DFT results

Within r²SCAN, an ultrathin sheet of Na₂ReIBr₅ (remark: doubtful: it includes the strain energy of another functional's geometry) is found to have a mixing energy relative to isostructural Na₂ReI₆ and Na₂ReBr₆ sheets of 1.662 meV per atom.
An ultrathin sheet of Na₂ReI₃Br₃ was studied in PBEsol (remark: doubtful: the cell and its end members may not have kept one structure), where its mixing energy relative to isostructural Na₂ReI₆ and Na₂ReBr₆ sheets equals 2.554 meV per atom.